SrHfSiO$_{5}$ (C2/c); r2SCAN+rVV10; net magnetization: 0.00 μB per atom
BaAs3 (C2/m); r²SCAN; elastic shear modulus: 23 GPa; E: 58 GPa
CaDy$_{4}$Zn$_{5}$ (P4/mmm); PBEsol with the coupling to phonons; Sommerfeld coefficient: 42.14 mJ/(mol K²)
CsRbSe5 (P212121); r2SCAN+rVV10; elastic shear modulus: 8 GPa; E: 21 GPa
Fe$_{7}$Ga (P4/mmm); r2SCAN+rVV10; plasma frequency anisotropy ω$_{p}$,mid/ω$_{p}$,max along the principal axes: 0.89; total solar absorptance of a smooth, flat surface: 38 %; luminous transmittance in daylight (10 nm film): 26 %; Q$_{LSP}$ (−ε′/ε″) at 633 nm: 0.18; reflectivity at 633 nm: 55 %; variation of reflectance R with polarisation at 633 nm: 5 points
Li$_{2}$Cu$_{3}$ (P$\bar{1}$); r2SCAN, with independent particles; k (film, λ = 193 nm): 1.28; real part of the film's complex refractive index at 193 nm: 0.73
Sc$_{2}$HfN$_{3}$ (C2/m); r²SCAN; net magnetization: 0.00 μB per atom
α-GaGeTe; r2SCAN+rVV10; elastic shear modulus: 23 GPa; E: 55 GPa
ω-WB$_{2}$; the Boltzmann equation for a metal (r2SCAN, scaled by Ziman's formula, with PBEsol's spin-orbit correction); r2SCAN Ziman electron-phonon resistivity at 77 K, SOC-corrected where applicable: 1.41 uOhm cm
BiSb$_{3}$Se$_{6}$ (P2$_{1}$/m), (1 0 $\bar{1}$) surface plane; r2SCAN+rVV10; surface energy γ: 0.34 J/m^2
La$_{2}$Sn$_{2}$O$_{7}$ pyrochlore, (1 1 0) surface plane; r²SCAN; E$_{vac}$ − E$_{VBM}$: 5.73 eV
TiSnO$_{4}$ (P$\bar{4}$2$_{1}$m); HSE; low-frequency dielectric constant: 89.8
RbPbAsO$_{4}$ (P2$_{1}$/m); HSE; calculated band gap: 4.34 eV
β-MgMoO$_{4}$ (C2/m); the Bethe-Salpeter equation (on r2SCAN's bands); S$_{1}$ exciton binding energy (BSE): 2.436 eV; E(first non-dark singlet) − E(S$_{1}$): 212 meV; singlet–triplet energy gap ΔE$_{ST}$: 543.1 meV
LiMnTiO$_{4}$ (Imma); r2SCAN+U; formation energy from the elements: -2.64 eV per atom
epsilon-FeSi-type NiSi; anisotropic Eliashberg theory in r2SCAN; anisotropic Migdal–Eliashberg critical temperature T$_{c}$ (r²SCAN, SOC-corrected where applicable): 0.0 K